{"compound": "amorphous SiO2 with 4.1 OH per nm²", "system": "inhibitor layer of butanethiol (bound by BuSH + OH* → C4H9S* + H2O), 1.45 nm² cell", "method": "r²SCAN+rVV10", "remark": "this method missed its lab check on layers' densities and losses; one patch of a glass that a learned potential made; the full layer is unfavourable at 200 °C and 100 Pa; the slab has a lower form; this layer may not form", "coverage at saturation, defined by site exhaustion or by further molecules gaining over 0.5 eV less than the first [molecules per nm²]": 3.4}
{"compound": "gas-phase reaction HfH(OMe)3 → Hf(OMe)3 + H", "method": "PBE0-D3(BJ)", "remark": "not checked against measurements", "bond dissociation enthalpy at 298 K [kJ/mol]": 319.9, "ΔS(298 K, 1 bar) for the reaction [J/(mol K)]": 148}
{"compound": "2×1-reconstructed Si(100) slab with both atoms of every dimer singly H-terminated", "system": "surface Si atom (bonded to H and 2 Si, and to Si of the adsorbate; 0.6 Å above the adsorbate-free surface's top heavy atom) beside reacted SiCl2 (inserted into a surface Si-Si bond), coverage 0.85 per nm²", "method": "r²SCAN on r²SCAN+rVV10 geometries", "remark": "other products may be lower", "ground-state QTAIM charge of Si [e]": 0.95, "atoms-in-molecules (AIM) charge on Si with the core vacancy present and its charge counted [e]": -0.77}
{"compound": "isolated neutral Cl–Bi atom pair", "system": "lowest electronic state found, spin-unrestricted", "method": "scalar-relativistic r²SCAN", "⟨S²⟩(R = 2.2 Å)": 2.01}
{"compound": "Si–O bond cleavage in SiO* to form Si* and O* on Si-terminated PtSi(011) (axis convention b < a < c)", "method": "rev-vdW-DF2", "remark": "this method missed its lab check", "activation energy from the adsorbed reactant [eV]": 1.14, "E_a,app (from the gas-phase reactant) [eV]": -1.47}
{"compound": "fifth transition state in the aqueous cleavage of the Si-N bond of SiF3-NHSiH3 (a cluster model of silicon nitride) by NH2O⁻", "system": "3 further explicit waters, etchant at 1 mol/L, associative path; at this point: H transfer", "method": "B3LYP-D4/C-PCM", "distance between the central Si and the leaving N [Å]": 1.884, "absolute value of the imaginary frequency [cm^-1]": 1086}
{"compound": "BO* → B* + O* on Mo(321)", "method": "r²SCAN+rVV10//rev-vdW-DF2", "remark": "the same calculation in rev-vdW-DF2 missed its lab check", "activation energy from the adsorbed reactant [eV]": 0.89}
{"compound": "the reactant complex of the gas-phase reaction Si(OCH3)3(CH2CH2CH3) + Si(OH)(CH3)(OSiH3)2 → Si(CH3)(OSiH3)2(OSi(OCH3)2(CH2CH2CH3)) + CH3OH", "system": "singlet; second reactant: a molecular model of a silanol beside a methyl; surface modeled: a low-k organosilicate", "method": "ωB97X-D3(BJ)", "H-O internuclear distance for the bond formed in going from reactants to products [Å]": 1.82, "Mayer bond order (MBO) of the H–O bond created during the reaction": 0.04}
{"compound": "thermal ALD of Ni2Si on Ni-terminated δ-Ni2Si(100) (axes b < a < c) from NiCl2, then SiH3CH3", "system": "doses: 10 Pa for 2 s then 100 Pa for 10 s, with 5 s purges", "method": "a mean-field microkinetic model on rev-vdW-DF2 (worse than guessing on published processes)", "remark": "this model missed its lab check; growth from the precursor alone may be false; some by-products' volatility is assumed; saturation is unsure, as dense layers rebuild the surface; by-products leave only because the model's crowding weakens their binding; self-limited growth, off the film's composition; the amount may depend on the film's assumed reach; growth may be false, as a reactant would probably just condense", "net Ni loading per cycle at T = 100 °C [atoms/nm²]": 16, "net Si loading per cycle at T = 100 °C [atoms/nm²]": 31}
{"compound": "aqueous conversion of [MoO2(C2H2O3)(OH)(H2O)]⁻ (distorted octahedral, singlet, ligand bound by 1 alcohol O and 1 carboxyl O) to [MoO3(C2H3O3)(H2O)]⁻ (octahedral, singlet, ligand bound by 1 alcohol OH and 1 carboxyl O, protonated at coordinated alcohol O)", "system": "balanced by liquid water; ligand, in any protonation state: glycolate", "method": "PBE0-D3(BJ)/SMD//B3LYP-D4 with no outer waters", "remark": "not checked against measurements", "standard Gibbs energy difference (products − reactants) at 25 °C [kJ/mol]": 25.3}
{"compound": "MoP (molybdenum phosphide)", "space_group": "No. 187", "system": "suspended (0001)-oriented film, 0.8 nm in thickness,, 5 atomic layers, both faces Mo-terminated, with 5.5 Cl atoms/nm² adsorbed in an ordered layer on the top face, 300 K, current along [1-100]", "method": "PBEsol + non-self-consistent spin-orbit coupling on rescaled r²SCAN geometries", "remark": "not checked against measurements; the adsorbed atoms are so close that they probably repel and overlap; for the clean film: functionals differ widely on its moments", "ballistic conductance ratio G/G_clean (same crystallographic direction)": 0.725}
{"compound": "Cl2/m-ZrO2(-111) (clean surface)", "system": "coverage 0.75 per nm², intact", "method": "RPBE-D3//r²SCAN+rVV10", "remark": "not checked against measurements; at best metastable, as a reacted form is lower in r2SCAN+rVV10", "adsorption energy (negative if bound) [eV]": -0.54}